First-principles data

With DFT-HSE06, we obtain for B on Al's site next to O on N's site in wurtzite AlN (space group P63mc) (charge 0, spin 1/2, about Cs symmetry, nucleus: Al with 4 N at 1.87 to 1.92 Å, 3.09 Å from the atom with the most spin, mean of 2 alike) (remark: the isotropic part lacks core polarization) a smallest-magnitude principal component of A(²⁷Al) of 13.6 MHz, a principal ²⁷Al hyperfine coupling of second-largest magnitude of 14.2 MHz and a principal ²⁷Al hyperfine coupling of largest magnitude of 17.4 MHz.
With DFT-HSE06, we obtain for a Ca dopant on an Al site (Ca_Al) in sapphire (aluminum oxide) (charge +1, spin 1, about C1 symmetry, nucleus: Al with 6 O at 1.80 to 2.12 Å, 2.12 Å from the atom with the most spin) (remark: the isotropic part lacks core polarization) a smallest-magnitude principal component of A(²⁷Al) of -12.0 MHz, a principal ²⁷Al hyperfine coupling of second-largest magnitude of -12.8 MHz and a principal ²⁷Al hyperfine coupling of largest magnitude of -13.1 MHz.